orthorhombic MgAuO2 (Cmmm) by r²SCAN => magnetic moment 0.00 Bohr magnetons per atom
cubic Li2MgIn (Fm-3m) by r²SCAN => magnetic moment 0.00 Bohr magnetons per atom
tetragonal SrCu2Si2 (I4/mmm) by PBEsol => magnetic moment 0.00 Bohr magnetons per atom
tetragonal La2Cu5Ge3 (P4mm) by r²SCAN => magnetic moment 0.00 Bohr magnetons per atom
cubic AcSb (Fm-3m) by r2SCAN+rVV10 => magnetic moment 0.00 Bohr magnetons per atom
tetragonal Nb2NiSi2 (P4/mbm) by r²SCAN => magnetic moment 0.00 Bohr magnetons per atom
BaSrTi2O6 (P4mm) by r2SCANh => magnetic moment 0.00 Bohr magnetons per atom
Cu2FeSnSe4 (I-42m) by r²SCAN => magnetic moment 0.00 Bohr magnetons per atom
orthorhombic Zn2GaO2N (Cmc21) by HSE06 => magnetic moment 0.00 Bohr magnetons per atom
tetragonal BaH(OH) (P4/nmm) by r²SCAN => magnetic moment 0.00 Bohr magnetons per atom
orthorhombic MgZr2N3 (Pnma) by r²SCAN => magnetic moment 0.00 Bohr magnetons per atom
cubic In3Se4 (Fd-3m) by r²SCAN => magnetic moment 0.00 Bohr magnetons per atom
monoclinic SrSn2O3 (P21/c) by r2SCAN+rVV10 => magnetic moment 0.00 Bohr magnetons per atom
monoclinic SrGaTaO5 (C2/c) by r2SCANh => magnetic moment 0.00 Bohr magnetons per atom
orthorhombic Ba2CaP2 (Cmc21) by HSE06 => magnetic moment 0.00 Bohr magnetons per atom
tetragonal Li2Ag7Ga3 (I4/mmm) by r²SCAN => magnetic moment 0.00 Bohr magnetons per atom
trigonal Mg2CdS3 (P-3m1) by r2SCANh => magnetic moment 0.00 Bohr magnetons per atom
trigonal BaCu2GeSe4 (P3121) by r2SCAN+rVV10 => magnetic moment 0.00 Bohr magnetons per atom
BaCu3Ge2 (P6/mmm) by r²SCAN => magnetic moment 0.00 Bohr magnetons per atom
hexagonal Y5Ge3C (P63/mcm) by r²SCAN => magnetic moment 0.00 Bohr magnetons per atom
tetragonal Y4SiSe3 (I4/mmm) by r²SCAN => magnetic moment 0.00 Bohr magnetons per atom
orthorhombic La3Ga11 (Immm) by r2SCAN+rVV10 => magnetic moment 0.00 Bohr magnetons per atom
Fe2GeO5 (P-1) by r2SCAN+U => magnetic moment 0.00 Bohr magnetons per atom
triclinic HgC4F6 (P-1) by optB86b-vdW => magnetic moment 0.00 Bohr magnetons per atom
MgCd3Se4 (P-43m) by HSE06 => magnetic moment 0.00 Bohr magnetons per atom
rhombohedral lithium metavanadate (R3c) by r²SCAN => magnetic moment 0.00 Bohr magnetons per atom
Ho2Al3Si2 (C2/m) by r²SCAN (remark: 4f moments left out) => magnetic moment 0.00 Bohr magnetons per atom
monoclinic ordered AgGaTe1.5Se0.5 (C2) by HSEsol => magnetic moment 0.00 Bohr magnetons per atom
BaPd2Cd (Pmmn) by r2SCAN+rVV10 => magnetic moment 0.00 Bohr magnetons per atom
orthorhombic YPo3 (Cmcm) by rev-vdW-DF2 => magnetic moment 0.00 Bohr magnetons per atom
tetragonal Sc3Ag4 (I4/mmm) by r²SCAN => magnetic moment 0.00 Bohr magnetons per atom
cubic hafnium pyrovanadate (Pa-3) by HSE06 => magnetic moment 0.00 Bohr magnetons per atom